Calculated properties

CsIrSe2 in P63/mmc, on the lattice of CsIrS2 | r2SCAN meta-GGA (remark: without LO-TO splitting) | maximum zone-center phonon frequency (no LO-TO splitting) 248 1/cm
ScIrSn in F-43m | r2SCAN meta-GGA | mean density of states in a window of roughly ±0.2 eV centred on EF 1.067 states/eV per atom | mean magnitude of the group velocity on the Fermi surface 3.523 10⁵ m/s | Hill shear modulus 39.83 GPa | E_VRH 108.2 GPa | elastic stiffness c11 192.2 GPa | elastic stiffness c12 94.60 GPa